First-principles data

At the DFT-HSE06 level, a nitrogen-on-oxygen substitution (site 1 of 2) in Y4AsO4Cl (P2/m) (25% N) shows a calculated gap between filled and empty levels of 0.000 eV.

According to PW91, Sn2SeTe (R-3m) (remark: doubtful: the k-points may have missed a band edge, or a crossing of bands) has a calculated gap between filled and empty levels of 0.061 eV.

At the DFT-PBEsol level, a neutral vacant fluorine site in HfSF2 (P4/mmm) (32-atom cell) shows a calculated gap between filled and empty levels of 0.455 eV.

At the PBE+D3(BJ) level, neutral indium on the gallium site (site 1 of 4) in GaInN2 (P3m1) (48-atom cell) shows a calculated gap between filled and empty levels of 0.182 eV.

At the DFT-PBEsol level, rock-salt PbSe (Fm-3m) shows a calculated gap between filled and empty levels of 0.174 eV.

At the mBJ level, a nitrogen-on-carbon substitution (site 4 of 5) in TiSi4C5 (R3m) (20% N) shows a calculated gap between filled and empty levels of 0.000 eV.

According to DFT-HSE06, a neutral vacant aluminum site (next to 4 As) in Al3As2Sb (I-4m2) (54-atom cell) has a calculated gap between filled and empty levels of 0.362 eV.

According to B3LYP, a neutral vacant tellurium site in MoSTe (P-3m1) (under -0.8% of biaxial strain in the (0001) plane (on the ordered crystal's own axes), 24-atom cell) has a calculated gap between filled and empty levels of 0.000 eV.

At the DFT-PBE level, an arsenic-on-selenium substitution (site 1 of 2) in Ge2SSe3 (C2) (4.17% As) shows a calculated gap between filled and empty levels of 0.565 eV.

According to DFT-PBE, MoWSi4 (P2) has a calculated gap between filled and empty levels of 0.000 eV.

According to PW91, a neutral vacant hafnium site in PtHfSi (Pnma) (24-atom cell) has a calculated gap between filled and empty levels of 0.000 eV.

At the r²SCAN+D3(BJ) level, GeSiCSn (P3m1) shows a calculated gap between filled and empty levels of 0.000 eV.

At the HSE06+D3(BJ) level, Zn substituting for Cd in zinc-blende CdSe (F-43m) (1 in 16) shows a calculated gap between filled and empty levels of 1.694 eV.

At the DFT-PBE level, neutral tin on the silicon site in SnGe4Si (P3m1) (54-atom cell) shows a calculated gap between filled and empty levels of 0.000 eV.

At the DFT-PBE level, a neutral vacant arsenic site (next to 3 Ga and 1 In) in GaInAsSb (Pm) (32-atom cell) shows a calculated gap between filled and empty levels of 0.000 eV.

At the DFT-PBE level, an indium-on-lead substitution (next to 1 Se and 5 Te) in SnPb3SeTe3 (P4/mmm) (1 in 12) shows a calculated gap between filled and empty levels of 0.000 eV.

At the r²SCAN+D3(BJ) level, an antimony-on-tellurium substitution (site 5 of 5) in Hg6CdSe2Te5 (R3m) (20% Sb) shows a calculated gap between filled and empty levels of 0.000 eV.

At the DFT-r2SCAN level, a neutral vacant arsenic site (site 3 of 6) in AlIn5As6 (P3m1) (36-atom cell) shows a calculated gap between filled and empty levels of 0.000 eV.

According to PW91+U, P substituting for S (site 3 of 8) in CdZn7S8 (P3m1) (12.5% P) has a calculated gap between filled and empty levels of 0.000 eV.

According to DFT-PBE, a palladium-on-ruthenium substitution in marcasite-type RuSb2 (under -2.4% of biaxial strain in the (001) plane, 1 in 8) has a calculated gap between filled and empty levels of 0.000 eV.

At the HSE06@PBE level, a neutral vacant niobium site in NbKO3 (Amm2) (30-atom cell) shows a calculated gap between filled and empty levels of 2.770 eV, a net spin moment of the cell of 1 μB and a largest spin moment on one atom of 0.241 μB.

At the DFT (LDA) level, an antimony-on-tin substitution (site 2 of 4) in Sn4Pb2S3Se3 (Pm) (25% Sb) shows a calculated gap between filled and empty levels of 0.000 eV.

According to PBE+D3(BJ), an oxygen-on-arsenic substitution (6-fold site) in As2Te3 (C2/m) (25% O) has a calculated gap between filled and empty levels of 0.000 eV.

According to DFT-PBE, a neutral vacant tin site (next to 4 Si) in Sn3Ge3Si4 (Cm) (30-atom cell) has a calculated gap between filled and empty levels of 0.000 eV.

At the PBE0@PBE level, SbPbBiO6 (P312) shows a calculated gap between filled and empty levels of 2.575 eV.

According to DFT-HSE06, a carbon-on-nitrogen substitution (site 4 of 4) in Ge2HfN4 (Cc) (1 in 16) has a calculated gap between filled and empty levels of 1.460 eV, a net spin moment of the cell of 1 μB and a largest spin moment on one atom of 0.401 μB.

According to WC, a chromium-on-manganese substitution (site 3 of 3) in Mn3Cd2Te5 (Cm) (1 in 9) (remark: not the ground state) has a calculated gap between filled and empty levels of 0.000 eV.

At the rev-vdW-DF2 level, N substituting for O (site 2 of 3) in MoO3-II (P21/m) (1 in 24) shows a calculated gap between filled and empty levels of 0.822 eV.

According to DFT-PBEsol, a neutral S vacancy (next to 4 Cd) in Cd3Hg3S2Se4 (P3m1) (36-atom cell) has a calculated gap between filled and empty levels of 0.062 eV.

At the DFT (LDA) level, Sb substituting for Te in cinnabar CdTe (P3121) (1 in 12) shows a calculated gap between filled and empty levels of 0.000 eV.

At the DFT (LDA) level, a neutral vacant molybdenum site (next to 6 Se) in Mo2W2SSe7 (Pm) (24-atom cell) shows a calculated gap between filled and empty levels of 0.000 eV.

According to DFT-PBEsol, neutral arsenic on the gallium site (site 2 of 2) in AlGa2As3 (P3m1) (under +3% of biaxial strain in the (0001) plane ({111} on the underlying cubic axes), 24-atom cell) has a calculated gap between filled and empty levels of 0.000 eV.